At the r2SCAN+rVV10 level, GaEt3 adsorbed on Si(100)-(2×1), with one F on each dimer atom (coverage 0.85 per nm², intact) (remark: not checked against measurements; at best metastable, as a reacted form is lower in r2SCAN+rVV10) shows an energy of adsorption, negative when adsorption is favorable of -0.63 eV.
At the r2SCAN+rVV10//rev-vdW-DF2 level, the loss of one O atom from adsorbed CO2 to the Mo(110) surface, leaving CO* and O*, at an oxygen precoverage of 6.2 atoms per nm² (1.12 nm² cell) (remark: the same calculation in rev-vdW-DF2 missed its lab check on clean surfaces' barriers; the layer rearranges into a higher form than its reference, and a lower one may exist; any barrier to entering the layer is left out) shows a transition-state level on the energy profile, with the gas-phase reactant as zero of -0.84 eV.
According to transition-state theory on r2SCAN+rVV10, the reaction SiH2Cl2(g) → SiHCl2* + H* (dissociative adsorption) at the two atoms of one dimer (bare Ge and bare Ge) on adsorbate-free Si(001)-(2×1) surface whose three outermost layers are germanium (2.36 nm² cell) (remark: this method missed its lab check on barriers) has a log10 of the rate constant in s⁻¹ from the adsorbed state at 800 °C of 9.3 and a log10 of the rate constant in s⁻¹ from the adsorbed state at 1000 °C of 9.7.
At the DFT-HSE06 level, Cl on O's site in amorphous In-Ga oxide (In:Ga = 1:2) (at an O site originally bonded to Ga at 1.82 Å, In at 2.10 Å, In at 2.21 Å) (remark: a learned potential made the glass; not checked against measurements; one site in one model) shows an O vacancy filling energy relative to ½Cl2 (q = 0 empty, q = +1 filled, E_F at the CBM, negative if exothermic) of -1.96 eV and an O vacancy filling energy relative to ½Cl2 (q = +2 empty, q = +1 filled, E_F at the CBM, negative if exothermic) of -2.60 eV.
At the PBEsol on r2SCAN+rVV10 geometries level, a proton bound to O at the 180° domain wall on (100) in tetragonal PbTiO3 (with a and b clamped to SrTiO3, charge +1, defect at (0.5, 0.5, 0) of the non-polar parent's cell, one defect per 65 Å² of wall) (remark: not checked against measurements; uncorrected for its images' field, which can attract the wall) shows a binding energy between defect and domain wall, E_b > 0 for attraction of 0.151 eV and a magnitude of the energy change of the defect from one domain to the other of 0.001 eV.
At the DFT-r2SCAN level, YNiP (space group P63/mmc) (r2SCAN structure) shows an a-axis ρ₀λ figure of merit in the constant-mean-free-path approximation of 14.8 ×10⁻¹⁶ Ω m², a c-axis ρ₀λ figure of merit in the constant-mean-free-path approximation of 19.6 ×10⁻¹⁶ Ω m² and a constant-mean-free-path ρλ (harmonic mean over the three principal axes) of 16.1 ×10⁻¹⁶ Ω m².
At the LAK on r2SCAN geometries level, an In atom (neighbours O at 2.07, 2.07, 2.08, 2.24 and 2.37 Å; nearest metal Zn at 3.10 Å; 3.65 Å from the defect) at an O vacancy (charge +1; the missing O was bonded to 2 In and 1 Zn; nearest metals In at 1.5 Å, In at 2.5 Å, Zn at 2.7 Å, Ga at 3.2 Å and In at 3.5 Å) in amorphous oxide with a metal composition of In:Ga:Zn = 3:1:1 (remark: a learned potential made the glass; this form is never the stable one in HSE06) shows a s-orbital spin population in the atom's PAW sphere of 0.003 electrons, an on-site p spin magnetisation within the PAW radius of 0.002 electrons and a n_d↑ − n_d↓ in the atom's PAW sphere of 0.000 electrons.
At the r2SCAN+rVV10 level, P42/nmc ZrO2 containing 6.25 cation% Mo and compensating cation vacancies on 3.12% of the cation sites (stress-free, one quasi-random Zr29Mo2O64 cell) (remark: not checked against measurements) shows a pseudocubic short-axis length of 5.081 Å, a pseudocubic lattice parameter b_pc, with a_pc ≤ b_pc ≤ c_pc of 5.096 Å and a longest pseudocubic lattice parameter of 5.214 Å.
At the r2SCAN + T-matrix and Boltzmann transport level, Be on Al's site in alpha-Al2O3 (space group R-3c) (charge -1, Be relaxed off the site, no free-carrier scattering, 1e20 defects/cm³, 300 K, relaxation-time approximation) (remark: this method missed its lab check on dopants that give free carriers; the defect's scattering is probably a little low) shows a vibrational frequency below which modes carry 50% of the phonon heat flux of 4.5 THz and a mean free path below which phonons carry 50% of the heat of 58 nm.
At the DFT-PBEsol level, vacancies created by randomly removing Ti atoms in TiSi2 (space group No. 63) (3.0 per 100 lattice sites, or 9% of the Ti sites) shows a shortest Ti–Ti distance of 3.18 Å, a shortest Ti–Si distance of 2.50 Å and a shortest Si–Si distance of 2.34 Å.
According to PBEsol on r2SCAN geometries, glide on (111) with slip vector 1/2[1-10] in CdTe (space group No. 216) (in the shuffle set, under 3% tensile strain along the plane's normal, counting the work against that constant stress) (remark: not checked against measurements) has an unstable SFE with both in-plane and out-of-plane relaxation of 438 mJ/m².
According to r2SCAN-D4//ωB97X-D3(BJ), the gas-phase ion-pair formation e⁻ + Si(allyl)Cl3 → SiCl3⁻ + allyl⁺ + e⁻ (remark: not checked against measurements) has a thermochemical threshold at 0 K of 8.51 eV.
At the r2SCAN+rVV10 level, the band of the symmetric C-H stretch of CH3 bonded to Al and Si (one mode per cell) at the reacting site after the step SiMe3(NMe2) → SiMe3* + NMe2* on bare AlN(10-10) (0.9 nm² cell) (remark: the product may have lower forms) shows an average interatomic distance in the bonds that stretch of 1.104 Å and a longitudinal Cartesian force constant between the bonded atoms of 27.8 eV/Å².
At the HSE06 + transition-state theory with a kT/h prefactor level, a Si dangling bond (backed by three C) near the interface of SiO2 on the polar faces of 4H-SiC (model 2) (0.7 Å into the 4H-SiC from interface 1, the Si face, (0001), of 4H-SiC against SiO2, total charge 0, reaction: Si• + H2 → Si-H + H) (remark: one path at one site in one model; this method missed its lab check) shows a log10(k_forward [s⁻¹]), ZPE included, at 125 °C of 7.1 and a log10(k_forward [s⁻¹]), ZPE included, at 400 °C of 9.7.
At the PBEsol on rescaled r2SCAN geometries level, a freestanding 1.13 nm (110) film of CoSi2 (space group No. 225) (6 atomic layers, with 5 O atoms/nm² adsorbed in an ordered layer on the top face, 300 K, current along [1-10]) (remark: not checked against measurements) shows a Sharvin conductance per width G_Sh/W at a Fermi-level offset of -0.2 eV of 10.4 G₀/nm, a Sharvin conductance per width G_Sh/W at a Fermi-level offset of -0.1 eV of 9.90 G₀/nm, a Sharvin conductance per width G_Sh/W at a Fermi-level offset of +0.1 eV of 8.22 G₀/nm and a Sharvin conductance per width G_Sh/W at a Fermi-level offset of +0.2 eV of 8.41 G₀/nm.
According to HISS + one-dimensional multiphonon theory with HSE06 coupling, F at the O position in ferroelectric orthorhombic HfO2 (on the O site with 3 Hf neighbours at a mean 2.10 Å, net spin 0 μB at charge +1 and 1 μB at charge 0) (remark: one charge is never the lowest (negative U); from an extrapolated curve; near or past the s-wave limit, so it only shows fast capture; such values missed their lab check badly, and real capture can be far faster) has an electron capture cross-section σ_n at 300 K via direct multiphonon emission, defect charge q = +1 before capture of 4.3e-14 cm².